DFT results

According to r²SCAN, trigonal Nb₂TmRb₃O₈ (P3̄m1, no. 164) has a volume of 18.4 A^3/atom.